Calculated properties

monoclinic HfO2 (P21/c), C on O's site next to La on Hf's site, charge 0, spin 1/2, on the O site with 4 Hf at a mean 2.20 Å, about C1 symmetry, nucleus: Hf with 6 O at 2.00 to 2.35 Å and 1 C at 2.13 Å, 2.13 Å from the atom with the most spin by HSE → spin density integrated over the atom's Voronoi cell 0.005 electrons, d contribution to the site's PAW-sphere spin magnetisation 0.003 electrons
3C-SiC (No. 216), W replacing Si, 3C polytype, charge 0, spin 1, about Td symmetry, nucleus: Si with 4 C at 1.89 Å, 4.36 Å from the atom with the most spin, mean of 6 alike by DD-PBE0 on HSE06 geometries → spin density integrated over the atom's Voronoi cell 0.001 electrons